DFT results

We ran GAM on ZnPbSn2P3Sb in P1 (+0.5% biaxial strain in the (100) plane) (remark: without LO-TO splitting) and found that its highest Γ-point phonon frequency is 312 cm-1. We ran PET-OMat-S (machine-learned potential) on the Hf-Ti-Mn compound HfTi4Mn in P-1, triclinic and found that its atomic volume is 16.7 A^3/atom. We ran HISS on Y3Ru2In in P4/mmm and found that its calculated bandgap energy is 0.00 eV. When the Ti-V-Ga compound TiV2Ga3 in Cmmm, orthorhombic (+1.2% uniaxial strain parallel to [010]) is calculated with HSE06, the DOS near EF (about ±0.2 eV) is 0.308 states/eV per atom, the total energy per atom referenced to zero strain is 0.745 meV/atom and the uniaxial tensile stress (negative in compression) is 1.469 GPa. When the Ti-Ru-Cu-Sn compound TiRuCuSn in I-4m2, tetragonal is calculated with PET-OMAD-S (machine-learned potential), the atomic volume is 15.0 A^3/atom. We ran r²SCAN on ordered In0.5Al0.5N in P3m1, trigonal (+0.5% biaxial strain parallel to (11-20)) and found that its calculated bandgap energy is 1.31 eV. Measurements on In0.5Al0.5N (alloy, wurtzite, P63mc) find an optical gap of 2.56 eV (film, sputtered on sapphire, degenerate n-type 10^20-10^21 cm-3, Burstein-Moss shifted). We ran PBEsol on the lanthanum aluminum telluride La2AlTe in Cmcm, orthorhombic and found that its DOS near EF (about ±0.2 eV) is 0.862 states/eV per atom, its Voigt–Reuss–Hill shear modulus is 26.56 GPa, its E_Hill is 68.45 GPa, its Poisson's ratio (Hill) is 0.289, its polycrystalline longitudinal elastic wave velocity vl is 3.929 km s⁻¹ and its transverse wave speed cT in a polycrystalline solid is 2.142 km s⁻¹. When BaOSZn in P6_3mc, hexagonal is calculated with PBEsol+U, the lowest ω_opt(Γ) (< 0 if imaginary) is 49.76 cm-1, the mean clamped-ion dielectric constant is 5.048, the long-wavelength refractive index n∞ averaged over polarisation directions is 2.247 and the extraordinary minus ordinary refractive index is -0.226.